DFT results

polar orthorhombic (Pca21) ZrO2 with Ca on 6.25% of the cation sites and Nb on 12.5% of the cation sites, stress-free, one quasi-random Zr26Nb4Ca2O64 cell
functional: HSE06
remark: not checked against measurements
computed band gap (counting any defect levels): 4.73 eV

zinc blende AlN with Ga on 16.7% of the cation sites and Y on 16.7% of the cation sites, stress-free, one quasi-random Al32Ga8Y8N48 cell
functional: r2SCAN+rVV10
remark: the same calculation in HSE06 missed its lab check
computed band gap (counting any defect levels): 3.29 eV

Zn-doped polar orthorhombic ZrO₂ (Pca2₁) with Zn on 3.12% of cation sites and charge-compensating vacancies on 1.56% of O sites, Zr₃₁ZnO₆₃ SQS supercell, one configuration, matched to the polar phase's (111) plane at 0% biaxial strain, own lowest-energy orientation
functional: HSE06 on r2SCAN+rVV10 geometries
remark: not checked against measurements
computed band gap (counting any defect levels): 5.04 eV

monolayer GaInSSe₂ in the α-In₂Se₃ structure (bottom to top: Se-Ga-S-In-Se), polar form: fourfold metal down, structure: reversed, fourfold metal up, lattice of the polar form
functional: HSE06 on r2SCAN+rVV10 geometries
remark: not checked against measurements
computed band gap: 2.26 eV

wurtzite ZnO doped with Al (8.33% of cation sites), charge-compensated by cation vacancies (4.17% of cation sites), zero stress, single Zn₄₂Al₄O₄₈ SQS, homogeneous polarization switching via the nonpolar h-BN-like phase
functional: HSE06 on r2SCAN+rVV10 geometries
computed band gap (at the transition state): 2.79 eV

wurtzite Al0.75Sc0.25N with O on 6.25% of the anion sites and compensating vacancies on 2.08% of the cation sites, (0001) film at 0% biaxial strain, one quasi-random Al35Sc12N45O3 cell, uniform polarization reversal through the layered hexagonal structure
functional: HSE06 on r2SCAN+rVV10 geometries
computed band gap (at the transition state): 3.08 eV

polar orthorhombic (Pca21) ZrO2 with Y on 3.12% of the cation sites and Cl on 1.56% of the anion sites, stress-free, one quasi-random Zr31YO63Cl cell, lowest unconstrained path found for polarization reversal in 32 formula units
functional: HSE06 on r2SCAN+rVV10 geometries
computed band gap (at the transition state): 5.52 eV

antipolar orthorhombic (Pbca) Hf0.5Zr0.5O2 with Al on 12.5% of the cation sites and Mo on 6.25% of the cation sites, stress-free, one quasi-random Hf13Zr13Al4Mo2O64 cell
functional: GGA-PBEsol
remark: not checked against measurements
computed band gap (counting any defect levels): 1.88 eV

polar orthorhombic ZrO₂ (space group Pca2_1) with 3.12% of the cations replaced by Ca and 3.12% by W, stress-free, Zr₃₀CaWO₆₄ SQS supercell, one configuration
functional: r2SCAN+rVV10
remark: not checked against measurements
computed band gap (counting any defect levels): 2.89 eV

tetragonal (P42/nmc) Hf0.75Zr0.25O2 with Ga on 6.25% of the cation sites and compensating vacancies on 1.56% of the O sites, stress-free, one quasi-random Hf23Zr7Ga2O63 cell
functional: HSE06 on r2SCAN+rVV10 geometries
remark: not checked against measurements; the tetragonal cell is distorted, and is tetragonal only on average
computed band gap (counting any defect levels): 5.82 eV

planar-constrained hexagonal h-AlN with 8.33% of the cations replaced by Ga and 8.33% by Y, stress-free, Al₄₀Ga₄Y₄N₄₈ SQS supercell, one configuration
functional: HSE06 on r2SCAN+rVV10 geometries
remark: this method missed its lab check
computed band gap (counting any defect levels): 3.92 eV

P21/c monoclinic Hf₀.₅Zr₀.₅O₂ with cation-site La (6.25%) and anion-site Cl (3.12%), stress-free, Hf₁₅Zr₁₅La₂O₆₂Cl₂ SQS supercell, one configuration
functional: LDA
remark: not checked against measurements
computed band gap (counting any defect levels): 3.65 eV

lithium- and zirconium-codoped wurtzite GaN, with 8.33% and 16.7% of cation sites occupied, respectively, stress-free, Ga₃₆Zr₈Li₄N₄₈ SQS supercell, one configuration
functional: LDA
remark: the same calculation in HSE06 missed its lab check
computed band gap (counting any defect levels): 1.32 eV

Sr-doped polar orthorhombic Hf₀.₅Zr₀.₅O₂ (Pca2₁) with Sr on 3.12% of cation sites and charge-compensating vacancies on 1.56% of O sites, ε = +3% (biaxial), (001) film, Zr₁₆Hf₁₅SrO₆₃ SQS supercell, uniform P reversal, spacer and polar layers trading places
functional: HSE06 on r2SCAN+rVV10 geometries
computed band gap (at the transition state): 5.08 eV

perovskite-phase BaTiO₃ with La occupying 3 of the Ba sites and Al occupying 3 of the Ti sites in 8 formula units, Cm (No. 8), one SQS, σij = 0
functional: DD-PBE0 on r2SCAN+rVV10 geometries
remark: not checked against measurements
computed band gap: 3.26 eV

an antiparallel bilayer of CdCl2 on GaSe in AbbA BaC stacking, sites lettered from the bottom, anions in capitals, strained to a common lattice
functional: HSE06 on r2SCAN+rVV10 geometries
remark: not checked against measurements
computed band gap: 2.66 eV

tetragonal (P42/nmc) HfO2 with Se on 3.12% of the anion sites, stress-free, Hf32O62Se2 cell
functional: r²SCAN
remark: not checked against measurements; the tetragonal cell is distorted, and is tetragonal only on average
computed band gap (counting any defect levels): 3.24 eV

wurtzite Zn₀.₆₇Mg₀.₃₃O doped with La (4.17% of cation sites), charge-compensated by cation vacancies (2.08% of cation sites), stress-free, Zn₂₉Mg₁₆La₂O₄₈ SQS supercell, one configuration
functional: HSE06 on r2SCAN+rVV10 geometries
remark: this method missed its lab check
computed band gap (counting any defect levels): 3.32 eV

Tm-doped antipolar orthorhombic Pbca ZrO₂ with 18.8% Tm on the cation sites and 4.69% charge-compensating O vacancies on the O sites, stress-free, Zr₂₆Tm₆O₆₁ SQS supercell, one configuration
functional: HSE06 on r2SCAN+rVV10 geometries
remark: not checked against measurements; a more distorted form of the stress-free antipolar phase is lower; 4f levels left out
computed band gap (counting any defect levels): 5.20 eV

Ruddlesden-Popper Ca4Hf3O10, (001) film at 0% biaxial strain, space group P21/c
functional: GGA-PBEsol
remark: not checked against measurements; the Ruddlesden-Popper cell can't hold tilts that may lower it
computed band gap: 4.47 eV

polar orthorhombic (Pca21) ZrO2 with Ge on 6.25% of the cation sites and Ti on 6.25% of the cation sites, stress-free, one quasi-random Zr28Ge2Ti2O64 cell, lowest unconstrained path found for polarization reversal in 32 formula units
functional: HSE06 on r2SCAN+rVV10 geometries
remark: the polar phase is strongly distorted
computed band gap (at the transition state): 4.88 eV

HfO₂ in the antipolar Pbca structure, dual-substituted on the cation sublattice with 6.25% Ca and 12.5% Ta, stress-free, Hf₂₆Ta₄Ca₂O₆₄ SQS supercell, one configuration
functional: r2SCAN+rVV10
remark: not checked against measurements
computed band gap (counting any defect levels): 3.63 eV

tetragonal (P42/nmc) Hf0.75Zr0.25O2 with Y on 12.5% of the cation sites and compensating vacancies on 3.12% of the O sites, stress-free, one quasi-random Hf21Zr7Y4O62 cell
functional: HSE06
remark: not checked against measurements
computed band gap (counting any defect levels): 5.89 eV

perovskite BaTiO3 with 4 La for Ba and 4 Ga for Ti in 8 formula units, one quasi-random cell, stress-free, space group Cc
functional: HSE06 on r2SCAN+rVV10 geometries
remark: not checked against measurements
computed band gap: 4.03 eV